Simulation summary

titanium cobalt nickel silicide (Ti2CoNiSi2) in R3m by r2SCAN => bulk modulus 154 GPa